Computed values

molybdenum(IV) sulfide, ultrathin sheet
functional: PBEsol
ionization potential: 5.97 eV

gallium(II) telluride, ultrathin sheet, lattice parameters set to GaSe values
functional: LDA
ionization potential: 4.41 eV

tungsten telluride, ultrathin sheet, under an in-plane biaxial strain of +1%
functional: PBEsol
ionization potential: 4.80 eV

zirconium nitride bromide, ultrathin sheet, under an in-plane biaxial strain of +2%
functional: r2SCAN+rVV10
ionization potential: 6.76 eV

BrNZn2, ultrathin sheet, under an in-plane biaxial strain of -1%
functional: LDA
ionization potential: 4.00 eV

HfS4Zr, ultrathin sheet, under an in-plane biaxial strain of -1%
functional: PBEsol
ionization potential: 6.26 eV

SnO, sheet, +1.2% uniaxial strain along a shortest lattice vector
functional: PBE
ionization potential: 5.38 eV

platinum diselenide, ultrathin sheet
functional: PBE
ionization potential: 5.73 eV